Computed values

rock-salt cadmium sulfide [Fm3̄m], ruthenium dopant on a cadmium site (RuCd), 1 in 27 by PBEsol (remark: doubtful: the moment doesn't fit the electron count, so bands are partly filled on this k-mesh) => net spin moment of the cell 0.750 μB, largest spin moment on one atom 0.428 μB
barium tantalum oxide BaTa₆O₁₆ [Amm2], ruthenium dopant on a tantalum site (RuTa) (site 4 of 4), 16.7% Ru by BEEF-vdW (remark: doubtful: the moment doesn't fit the electron count, so bands are partly filled on this k-mesh) => net spin moment of the cell 1.399 μB, largest spin moment on one atom 0.875 μB